vdW-DF2 predicts that HfTiZrNi4Si4 in Imm2, orthorhombic has an enthalpy of mixing ΔH_mix from the Immm end members Hf2ZrNi4Si4 and Ti2ZrNi4Si4 of 3.982 meV/atom.